Formula	Symmetry	Theory	Volume [Å³/atom]
BaSc2S4O12	P-1	DFT-HSE06	15.2